First-principles data

Q: What does DFT (r2SCAN) give for the (010) surface plane of MgBe2Se3 in Cc (5.8-Å-thick slab)?
A: The ionization energy is 5.91 eV.

Q: What does DFT (r2SCAN) give for a neutral F vacancy (next to 1 Al and 1 Mg) in Na2MgAlF7 in Imma (44-atom cell)?
A: The net spin moment of the cell is 1 μB and the largest spin moment on one atom is 0.063 μB.

Task: estimate the BEEF-vdW result for the (100) surface of AcZn2VN4 in I-42m (13.4 Å film) (remark: doubtful: it includes the strain energy of another functional's geometry).
Answer: surface energy 1.23 J/m²

Task: estimate the PET-OMAD-S (machine-learned potential) result for Cd4HgS2Te2Se in Cm.
Answer: volume 29.0 Å³ per atom